{"formula": "Cu3Au-type Cu3Pt", "case": "O_{i}^0, supercell of 32 atoms, under copper-rich conditions", "xc": "DFT-PBEsol", "remark": "doubtful", "E_f [eV]": 0.18}
{"formula": "ordered Mg0.875Zn0.125O", "sg": "Cmmm", "case": "V_{Mg}^0 (site 3 of 3), 32-site supercell, all Δμ = 0 relative to the elemental phases", "xc": "DFT (LDA)", "E_f [eV]": 8.13}
{"formula": "chalcopyrite ZnGeP2", "case": "Zn_{Ge}^0, 32-site supercell, all Δμ = 0 relative to the elemental phases", "xc": "PET-OMat-S (machine-learned potential)", "E_f [eV]": 0.88}
{"formula": "GeBiScTe4", "case": "neutral Sc vacancy in a sheet, 28-atom cell, from the pure elements", "xc": "WC", "remark": "doubtful: it includes the strain energy of another functional's geometry", "E_f [eV]": 4.03}
{"formula": "BaAg2TiS4", "sg": "I222", "case": "neutral Ti vacancy, 32-atom cell, from the pure elements", "xc": "r2SCAN+D3(BJ)", "remark": "doubtful: it includes the strain energy of another functional's geometry", "E_f [eV]": 7.23}
{"formula": "B2NP", "sg": "R3m", "case": "neutral B vacancy (next to 1 N), 28-atom cell, from the pure elements", "xc": "PET-OMat-S (machine-learned potential)", "E_f [eV]": 1.22}
{"formula": "Ca1 F4 Zn1", "sg": "C2/c", "case": "Cu_{i}^0, 24-site supercell, all Δμ = 0 relative to the elemental phases", "xc": "DFT-PBEsol", "remark": "doubtful: it relaxed to a cell whose proportions differ from the given one's by over 8%", "E_f [eV]": 4.37}
{"formula": "Pt", "sg": "Fm-3m", "case": "neutral Pt vacancy, 27-atom cell, from the pure elements", "xc": "DFT-PBEsol", "remark": "doubtful: it includes the strain energy of another functional's geometry", "E_f [eV]": 1.41, "experiment": "Pt (Fm-3m): vacancy formation energy 1.4 eV (quenched-in resistivity)"}
{"formula": "GeSi3O8", "sg": "Immm", "case": "neutral Si vacancy (site 1 of 2), 36-atom cell, from the pure elements", "xc": "MACE-MPA-0 (machine-learned potential)", "E_f [eV]": 13.24}
{"formula": "ordered Ge0.125Si0.875", "sg": "R3m", "case": "V_{Si}^0 (site 6 of 7), supercell of 32 atoms, under germanium-rich conditions", "xc": "PET-OMat-S (machine-learned potential)", "E_f [eV]": 3.44}
{"formula": "Cd1 S1 Se1 Zn1", "sg": "P3m1", "case": "V_{S}^0, 36-site supercell, all Δμ = 0 relative to the elemental phases", "xc": "PBE+D3(BJ)", "remark": "doubtful: it includes the strain energy of another functional's geometry", "E_f [eV]": 3.21}
{"formula": "TiNbGe4", "sg": "Amm2", "case": "neutral Nb vacancy, 30-atom cell, from the pure elements", "xc": "DFT-PBE", "E_f [eV]": 0.67}
{"formula": "Laves phase CsBi2", "sg": "Fd-3m", "case": "neutral Cs vacancy, 24-atom cell, Cs-rich", "xc": "DFT-PBEsol", "remark": "doubtful", "E_f [eV]": 1.95}
{"formula": "SnSi3Ge4", "sg": "I212121", "case": "neutral Ge vacancy (next to 2 Si and 2 Sn), 32-atom cell, from the pure elements", "xc": "DFT (LDA)", "remark": "doubtful: it includes the strain energy of another functional's geometry", "E_f [eV]": 2.58}
{"formula": "Al2 As1 In2 Sb3", "sg": "Pm", "case": "Al_{In}^0 (site 4 of 4), 32-site supercell, all Δμ = 0 relative to the elemental phases", "xc": "DFT-PBE", "E_f [eV]": -0.22}
{"formula": "ordered Ta0.5Nb0.5Co3", "sg": "P4/mmm", "case": "V_{Nb}^0, 32-site supercell, all Δμ = 0 relative to the elemental phases", "xc": "SevenNet-0 (machine-learned potential)", "E_f [eV]": 2.57}